Calculated properties

We ran PBEsol on Co2PdSi6 (P-3m1) (on the lattice of Co2NiSi6) and found that its electronic DOS in a window of about ±0.2 eV centered on the Fermi energy is 0.218 states/eV per atom.